According to r2SCAN+rVV10, orthorhombic Na2LiTlBr4 (#63) has a closest Li–Br contact distance of 2.46 Å, a closest Na–Br contact distance of 2.89 Å and a closest Tl–Br contact distance of 3.35 Å.
According to DFT-r2SCAN, monoclinic Ni2Pd3Pt2 (#12) has a closest Ni–Pt contact distance of 2.59 Å and a closest Ni–Pd contact distance of 2.65 Å.
At the DFT-r2SCAN level, Tb5Tl3 (I4/mcm) shows a nearest-neighbour spacing d(Tb–Tb) of 3.12 Å, a nearest-neighbour spacing d(Tl–Tl) of 3.12 Å and a closest Tb–Tl contact distance of 3.15 Å.
At the DFT-r2SCAN level, orthorhombic Pu2Pt (#62) shows a closest Pu–Pt contact distance of 2.92 Å.
At the DFT-r2SCAN level, monoclinic Li2Cr2O7·2H2O (#15) shows a closest O–H contact distance of 0.98 Å, a closest Cr–O contact distance of 1.59 Å and a closest Li–O contact distance of 2.00 Å.
At the DFT-r2SCAN level, monoclinic KBaSiO3(OH) (#4) shows a closest H–O contact distance of 1.00 Å, a closest Si–O contact distance of 1.62 Å, a closest K–O contact distance of 2.63 Å and a closest Ba–O contact distance of 2.64 Å.
At the DFT-r2SCAN level, monoclinic In3Sn (#12) shows a nearest-neighbour spacing d(In–In) of 3.21 Å and a closest In–Sn contact distance of 3.24 Å.
At the DFT-r2SCAN level, hexagonal AcRh3Sn2 (#191) shows a closest Rh–Sn contact distance of 2.65 Å and a closest Ac–Sn contact distance of 3.43 Å.
At the DFT-r2SCAN level, hexagonal Nb4AuC2O (#187) shows a closest Nb–C contact distance of 2.15 Å, a closest Nb–O contact distance of 2.38 Å and a closest Nb–Au contact distance of 2.91 Å.
At the DFT-r2SCAN level, Y12Ni5Bi (Immm) shows a nearest-neighbour spacing d(Ni–Ni) of 2.48 Å, a closest Y–Ni contact distance of 2.64 Å and a closest Y–Bi contact distance of 3.40 Å.
According to DFT-r2SCAN, tetragonal La2Pd3Zn4Ga (#115) has a closest Pd–Zn contact distance of 2.54 Å, a closest Zn–Ga contact distance of 2.55 Å and a closest La–Zn contact distance of 3.25 Å.
At the DFT-r2SCAN level, rhombohedral K6HgF8 (#148) shows a closest Hg–F contact distance of 2.32 Å and a closest K–F contact distance of 2.64 Å.